Calculated properties

formula, symmetry, functional, result
monoclinic SrCl₂F₂, "C2/m, monoclinic", r2SCAN meta-GGA, hole eff. mass (b direction) 1.5 m₀; valence-band hole effective mass at an angle of 4° to the reciprocal axis a* 38 m₀
monoclinic HgAg₂GeTe₂S₂, "C2, monoclinic", r²SCAN+rVV10, hole eff. mass (b direction) 0.77 m₀; valence-band hole effective mass at an angle of 30° to the reciprocal axis a* 0.80 m₀; hole effective mass at 30 degrees from the crystallographic c direction 1.4 m₀
tetragonal Ag₂SrBaTe₂F₂, "P4mm, tetragonal", r2SCAN meta-GGA, ab-plane hole mass 0.47 m₀; m_h* (∥ c) 46 m₀
orthorhombic Mg₂GeSiN₄, "Pmn2₁, orthorhombic", r2SCAN meta-GGA, hole eff. mass (a direction) 0.62 m₀; m_h* (∥ c) 4.3 m₀
monoclinic MgBa₂B₂S₆, "C2/m, monoclinic", r2SCAN meta-GGA, hole eff. mass (b direction) 0.43 m₀; hole band mass in a direction inclined at 3° to [100] 0.94 m₀; hole effective mass at 3° from the c* axis 33 m₀
orthorhombic C₄H₈O₈V, "Aea2, orthorhombic", r²SCAN+U+rVV10, hole eff. mass (b direction) 48 m₀
hexagonal YTmH₂Br₄, "P6̄m2, hexagonal", r²SCAN+rVV10, ab-plane hole mass 1.8 m₀; m_h* (∥ c) 0.99 m₀
tetragonal SnMgRb₂S₄, "I4̄, tetragonal", r²SCAN+rVV10, ab-plane hole mass 2.4 m₀; m_h* (∥ c) 1.0 m₀